DFT results

crystal; space group; method; remark; mixing enthalpy with respect to Fm-3m InN and Fm-3m ScN [meV per atom]
ordered Sc0.25In0.75N; Pm-3m, no. 221; GGA-PBEsol; doubtful: it includes the strain energy of another functional's geometry; 57.62